Crystal  Case  Method  Remark  Result
a-InGaZnO4 (cooling rate 3 K/ps)  O atom (neighbours In at 2.05 Å (which has 6 O), In at 2.06 Å (6 O), In at 2.34 Å (6 O)), pristine, quenched model 4, 1 eV broadening, energies calibrated against the measured ZnO peak  r2SCAN with half a core hole  not checked against measurements; a learned potential made the glass  O K-edge absorption cross section at the 1st of 2 peaks 1.16 Mb; peak absorption cross section at the oxygen K edge (2nd peak out of 2) 0.86 Mb
amorphous Ga2O3 (a-Ga2O3)  O atom (neighbours Ga at 1.85 Å (which has 4 O), Ga at 1.88 Å (4 O), Ga at 1.92 Å (4 O); 2.38 Å from the defect) at an O vacancy (charge +2; the missing O was bonded to 3 Ga; nearest metals Ga at 2.4 Å, Ga at 2.4 Å, Ga at 3.0 Å, Ga at 3.2 Å and Ga at 3.5 Å), convolved with a 1 eV broadening function, energies calibrated on the observed peak of ZnO  r2SCAN with half a core hole  not checked against measurements; a learned potential made the glass; includes a lasting rearrangement of the glass  O K-edge absorption cross section at the 1st of 3 peaks 1.33 Mb; peak absorption cross section at the oxygen K edge (2nd peak out of 3) 1.24 Mb; maximum cross-section of the 3rd of 3 peaks in the O K-edge absorption spectrum 0.48 Mb